r2SCAN gives a (112) slab of ordered CuGa0.75Al0.25Se2 (space group P1, triclinic) (terminated by Cu2Ga2Se4 over Cu2GaAlSe4 and, on the other side, terminated by Cu2GaAlSe4 over Cu2Ga2Se4) an averaged surface energy E_surf of 0.44 J/m² and a mean tensile surface stress averaged over in-plane directions of 0.6 N/m. r2SCAN predicts that a (111) slab of AuMgCa4 (space group F-43m, cubic) (terminated by 3 Ca over Mg and, on the other side, terminated by 3 Ca over Mg3Au) has an averaged surface energy E_surf of 0.61 J/m² and a mean tensile surface stress averaged over in-plane directions of 0.5 N/m. r2SCAN predicts that a (100) slab of ordered Ba0.5Sr0.5Mg (space group Fm-3m, cubic) (terminated by 2 Mg over BaSr and, on the other side, terminated by BaSr over 2 Mg) has an averaged surface energy E_surf of 0.58 J/m² and a mean tensile surface stress averaged over in-plane directions of 0.4 N/m. r2SCAN gives a (100) slab of V5La4Si4O22 (space group C2/m, monoclinic) (terminated by 2 O over 3 V and, on the other side, terminated by LaO2 over O) an averaged surface energy E_surf of 1.30 J/m² and a mean tensile surface stress averaged over in-plane directions of -0.4 N/m.